Calculated properties

Q: What does r2SCANh give for Pt5Se4 in P21/c?
A: The formation energy is -0.42 eV per atom.
Experiment gives it a formation enthalpy of -265.4 kJ/mol (298 K).